cluster of 3 Rh atoms on the bare (010) surface of α-MoO3, unreacted with the surface / rev-vdW-DF2 (remark: the same calculation in r2SCAN+rVV10 missed its lab check; may include a change of the surface itself; an atom lies within the surface) / energy of the heaped or upright form less the flat-lying form 0.23 eV
Sn_4 on clean Si(100)-p(2×2) with buckled dimers, unreacted with the surface / PBEsol (remark: the same calculation in r2SCAN+rVV10 missed its lab check; the flat form isn't level) / energy of the heaped or upright form less the flat-lying form 0.93 eV
a 4-atom Co cluster on bare GaN(10-10), unreacted with the surface / HSE06+D3(BJ)//r2SCAN+rVV10 (remark: the same calculation in r2SCAN+rVV10 missed its lab check; the program warned about an electronic state; the flat form isn't level) / energy of the heaped or upright form less the flat-lying form 0.64 eV
a 2-atom Pt cluster on bare AlN(10-10), unreacted with the surface / r2SCAN+rVV10 (remark: this method missed its lab check) / energy of the heaped or upright form less the flat-lying form 1.86 eV
adsorbed iridium cluster of 4 atoms on graphene, unreacted with the surface / PBEsol (remark: the same calculation in r2SCAN+rVV10 missed its lab check) / energy of the heaped or upright form less the flat-lying form -0.78 eV
Ta_4/m-HfO2(-111) (clean surface), unreacted with the surface / HSE06+D3(BJ)//r2SCAN+rVV10 (remark: the same calculation in r2SCAN+rVV10 missed its lab check) / energy of the heaped or upright form less the flat-lying form 0.37 eV
5-atom platinum cluster on the (111) surface of silver, unreacted with the surface / r2SCAN+rVV10 (remark: this method missed its lab check; a larger cell may hold a lower, longer shape; rests on an intact structure that is metastable against reacting with the surface) / energy of the heaped or upright form less the flat-lying form 0.98 eV
a 2-atom Ir cluster on Rh(111), unreacted with the surface / r2SCAN+rVV10 (remark: this method missed its lab check; the slab's magnetism may be an artefact) / energy of the heaped or upright form less the flat-lying form 2.10 eV
Ag2/MoS2 monolayer, freestanding, with 1 in 16 top S atoms vacant, unreacted with the surface / PBEsol (remark: the same calculation in r2SCAN+rVV10 missed its lab check; only one of the forms has an atom in the vacancy; a much lower form may have been missed; the flat form isn't level) / energy of the heaped or upright form less the flat-lying form 1.06 eV
4-atom tin cluster on the (110) surface of tungsten, unreacted with the surface / PBEsol (remark: the same calculation in r2SCAN+rVV10 missed its lab check) / energy of the heaped or upright form less the flat-lying form 1.56 eV
2-atom Rh cluster on a θ-TaN(0001) slab whose next N plane is replaced entirely by NH, unreacted with the surface / r2SCAN+rVV10 (remark: this method missed its lab check; rests on an intact structure that is metastable against reacting with the surface; the program warned about an electronic state; the slab's magnetism may be an artefact; an idealized termination) / energy of the heaped or upright form less the flat-lying form 0.18 eV
3-atom rhodium cluster on the (111) surface of iridium, unreacted with the surface / r2SCAN+rVV10 (remark: this method missed its lab check) / energy of the heaped or upright form less the flat-lying form 2.16 eV